* the gas-phase dissociation TaCl3(OiPr)2 → TaCl2(OiPr)2 + Cl: B2GP-PLYP-D3(BJ)//ωB97X-D3(BJ) (remark: not checked against measurements) bond cleavage energy at 0 K 4.33 eV
* gas-phase dissociation Se(NEt2)(OH) → Se(OH) + NEt2: r2SCAN-D4//ωB97X-D3(BJ) (remark: not checked against measurements) bond cleavage energy at 0 K 2.04 eV
* gas-phase dissociation BMe2(SiMe3) → BMe2 + SiMe3: B2GP-PLYP-D3(BJ)//ωB97X-D3(BJ) (remark: not checked against measurements) bond cleavage energy at 0 K 3.56 eV
* the gas-phase dissociation SbCl3(SMe2) → SbCl2(SMe2) + Cl: ωB97M-V//ωB97X-D3(BJ) (remark: not checked against measurements) bond cleavage energy at 0 K 3.41 eV
* gas-phase dissociation BMe2(OPh) → BMe2 + OPh: r2SCAN-D4//ωB97X-D3(BJ) (remark: not checked against measurements) bond cleavage energy at 0 K 4.71 eV
* the gas-phase dissociation VCl3(OSiMe3) → VCl2(OSiMe3) + Cl: PBE0-D3(BJ)//ωB97X-D3(BJ) (remark: not checked against measurements) bond cleavage energy at 0 K 3.15 eV
* the gas-phase dissociation AsPhCl2 → AsCl2 + Ph: CCSD(T)//ωB97X-D3(BJ) (remark: not checked against measurements) bond cleavage energy at 0 K 3.15 eV
* the gas-phase dissociation Cr(CO)5(PF3) → Cr(CO)5 + PF3: PBE0-D3(BJ)//ωB97X-D3(BJ) (remark: not checked against measurements) bond cleavage energy at 0 K 1.80 eV
* gas-phase dissociation Cr(CO)5(CNMe) → Cr(CO)4(CNMe) + CO, CNMe: methyl isocyanide: ωB97M-V//ωB97X-D3(BJ) (remark: not checked against measurements) bond cleavage energy at 0 K 1.62 eV
* unimolecular gas-phase decomposition of Mn(CO)₄ to Mn(CO)₃ + CO: CCSD(T)//ωB97X-D3(BJ) (remark: not checked against measurements; some of this molecule's thresholds have a large triples correction; a ground state's spin is unsure; spin-contaminated) bond cleavage energy at 0 K 1.46 eV
* gas-phase dissociation GaMe2(NEtMe) → GaMe2 + NEtMe: CCSD(T)//ωB97X-D3(BJ) (remark: not checked against measurements) bond cleavage energy at 0 K 3.56 eV
* gas-phase dissociation CrCp(NH2) → CrCp + NH2: CCSD(T)//ωB97X-D3(BJ) (remark: not checked against measurements) bond cleavage energy at 0 K 3.95 eV
* gas-phase dissociation AsMe2(SiMe3) → AsMe2 + SiMe3: r2SCAN-D4//ωB97X-D3(BJ) (remark: not checked against measurements) bond cleavage energy at 0 K 2.65 eV
* gas-phase dissociation GeMe3(dmp) → GeMe2(dmp) + CH3, dmp: 3-dimethylaminopropyl: PBE0-D3(BJ)//ωB97X-D3(BJ) (remark: not checked against measurements) bond cleavage energy at 0 K 3.28 eV
* gas-phase dissociation GaCl2(iPr-amd) → GaCl(iPr-amd) + Cl, iPr-amd: N,N'-diisopropylacetamidinato: B2GP-PLYP-D3(BJ)//ωB97X-D3(BJ) (remark: not checked against measurements) bond cleavage energy at 0 K 4.56 eV
* gas-phase dissociation SbMe2(NEtMe) → SbMe2 + NEtMe: B2GP-PLYP-D3(BJ)//ωB97X-D3(BJ) (remark: not checked against measurements) bond cleavage energy at 0 K 2.23 eV